Simulation summary

r2SCAN meta-GGA gives NiBe6 in R-3 a computed E_gap of 0.00 eV.